With DD-PBE0 on HSE06 geometries, we obtain for As on N's site next to Zn on Ga's site in wurtzite GaN (P63mc) (charge 0, spin 1/2, about Cs symmetry, nucleus: Ga with 4 N at 1.93 to 1.97 Å, 3.24 Å from the atom with the most spin) (remark: the isotropic part lacks core polarization) an isotropic hf interaction constant a of ⁶⁹Ga of -11.7 MHz and a ⁶⁹Ga anisotropic hyperfine parameter b (A∥ = a + 2b) of 0.58 MHz.